We ran r²SCAN on NiAs on Ge(111) and found that its interfacial energy γ is 0.66 J m⁻².
When a SrSnO₃(010)/MgO(100) stack is calculated with r2SCAN+rVV10, the work of separation (WoS) is 2.36 J m⁻², the shortest film–substrate distance is 2.07 angstrom and the potential step due to the interface dipole is 0.64 eV.
When the 4H-SiC–Be₂Nb₂O₇ interface is calculated with r2SCAN with hybrid band edges (remark: a learned potential made the glass), the valence band offset (VBO, barrier for holes) is 2.845 eV.
We ran r2SCAN+rVV10 with HSE06 band edges on Cu₃Au(111) bonded to sinoite-structured Si₂N₂O(110) and found that its Schottky barrier Φ_n is 4.11 eV.
When CaTiO₃/Y₀.₅La₀.₅AlO₃ on CaTiO₃(001) is calculated with a dielectric-dependent hybrid+SOC (remark: this method failed a lab check: barrier for electrons), the conduction band offset of Y0.5La0.5AlO3 with respect to CaTiO3 is 2.397 eV.
When Se in place of Si at the interface of SiO2 on Si(001), graded model (1.69×10¹⁴ per cm²) is calculated with HSE (remark: another sort of site lies lower; a lone dopant may differ; an idealized interface; this method failed its lab check), the solute segregation energy ΔE_seg referenced to a bulk-like site in Si is -1.00 eV and the ΔV_dopant (electron energy, SiO₂ − Si) is -0.02 eV.
We ran r2SCAN+rVV10 on I4/mcm Hf2Si(101) on Pna21 MgGeN2(100) (remark: this method failed a lab check: work of separation) and found that its work of separation (WoS) is 2.60 J m⁻².
When AgGaS₂(103) grown on AgAlS₂(103), lattice match 4 is calculated with r2SCAN+rVV10 with dielectric-dependent hybrid r2SCAN band edges (remark: not checked against measurements), the valence band offset of AgGaS₂ with respect to AgAlS₂ is 0.41 eV and the conduction band offset of AgGaS₂ with respect to AgAlS₂ is -0.74 eV.
When a Ti₅Si₄(001)/Ba₃In₂O₆(001) stack is calculated with r2SCAN+rVV10, the shortest film–substrate distance is 1.83 angstrom and the potential step due to the interface dipole is 1.05 eV.
When an Ag₄SiO₄(101)/GeS(100) stack is calculated with r2SCAN+rVV10, the work of separation (WoS) is 0.99 J m⁻², the shortest film–substrate distance is 1.92 angstrom and the potential step due to the interface dipole is 0.12 eV.
We ran HSE06+SOC on Hg0.625Cd0.375Se/CdSe on CdSe(001) and found that its conduction band offset of CdSe with respect to Hg₀.₆₂₅Cd₀.₃₇₅Se is 0.739 eV, its valence band offset of Hg₀.₆₂₅Cd₀.₃₇₅Se with respect to CdSe is 0.354 eV, its theoretical band gap E_g of Hg₀.₆₂₅Cd₀.₃₇₅Se is 0.294 eV and its theoretical band gap E_g of CdSe is 1.387 eV.
We ran r2SCAN+rVV10 on K(110) bonded to HfO₂(110) (polar orthorhombic hafnia type) (remark: this method failed a lab check: a work of adhesion's change between two substrates) and found that its interfacial cleavage energy is 0.74 J m⁻², its work of adhesion W_ad (at most 2γ_metal) is 0.26 J m⁻² and its wetting angle is 0 deg.
When a Zr₃Mo electrode on HfO₂ is calculated with r²SCAN (remark: a learned potential made the glass), the vacuum WF of the gate electrode with the dielectric removed is 3.432 eV and the work of separation with slabs frozen at the interface geometry is 3.654 J m⁻².
When F-43m ZnSe(110) on F-43m AlAs(110) is calculated with HSE, the valence band offset of ZnSe with respect to AlAs is -0.62 eV. As measured, the interface of AlAs with ZnSe has a valence band offset of 0.2 eV (in size, (001) face, Se-rich interface).
When a TiGe₂(111)/PrOI(001) stack is calculated with r2SCAN+rVV10 (remark: this method failed a lab check: work of separation), the work of separation (WoS) is 0.26 J m⁻².
When the InGaAs₂–SiN₀.₅₂O₁.₂₂ interface is calculated with dielectric-dependent PBE0 (remark: a learned potential made the glass; this method failed its lab check), the theoretical energy gap of the insulator is 6.575 eV.
When β-Ga1.5Al0.5O3/β-Al1.25In0.25Ga0.5O3 on β-Ga1.5Al0.5O3(001) is calculated with a dielectric-dependent hybrid+SOC, the conduction band offset of β-Al1.25In0.25Ga0.5O3 with respect to β-Ga1.5Al0.5O3 is 0.274 eV, the theoretical band gap E_g of β-Ga1.5Al0.5O3 is 5.547 eV and the theoretical band gap E_g of β-Al₁.₂₅In₀.₂₅Ga₀.₅O₃ is 5.998 eV.
When P substituting for Si at the Si(110)/SiO₂ interface (graded model) (1.59 x 10^14 cm^-2) is calculated with r²SCAN (remark: a nearly equal site gives another shift; an idealized interface; this method failed its lab check), the solute segregation energy ΔE_seg referenced to a bulk-like site in Si is -0.01 eV.
When a tetragonal GeO₂(101)/B₆O(101̄1) stack is calculated with r2SCAN+rVV10, the work of separation (WoS) is 3.62 J m⁻², the shortest film–substrate distance is 1.42 angstrom and the potential step due to the interface dipole is -0.43 eV.
When a RbDyS₂(101̄4)/SiO₂(100) (I4̄2d) stack is calculated with r2SCAN+rVV10, the work of separation (WoS) is 0.61 J m⁻², the shortest film–substrate distance is 2.13 angstrom and the potential step due to the interface dipole is -2.10 eV.
We ran r2SCAN with HSE06 band edges on PtCoO2 on ZnO(000-1) (remark: this method failed its lab check) and found that its Schottky barrier Φ_n is 1.80 eV and its Schottky barrier Φ_p is 0.70 eV.
When In0.25Al0.6875Ga0.0625As/InP on InP(001) is calculated with HSE06+SOC, the conduction band offset of InP with respect to In₀.₂₅Al₀.₆₈₇₅Ga₀.₀₆₂₅As is -0.480 eV, the valence band offset of In₀.₂₅Al₀.₆₈₇₅Ga₀.₀₆₂₅As with respect to InP is 0.165 eV, the theoretical band gap E_g of In₀.₂₅Al₀.₆₈₇₅Ga₀.₀₆₂₅As is 1.699 eV and the theoretical band gap E_g of InP is 1.384 eV.
When a Mg₂V₂O₇(001)/hexagonal MoS₂(0001) stack is calculated with r2SCAN+rVV10, the work of separation (WoS) is 0.27 J m⁻², the shortest film–substrate distance is 2.83 angstrom and the potential step due to the interface dipole is 0.02 eV.
When a TaNi₂Ga/3C-SiC(110) stack is calculated with r²SCAN, the interfacial energy γ is 1.74 J m⁻².